Calculated properties

CaNiCrO$_9$P$_2$ (Pnma) | r2SCAN+U | largest local moment: 1.72 Bohr magnetons | saturation magnetization: 0.00 T | energy by which FM order is favored over the best competing order: -65 meV per magnetic atom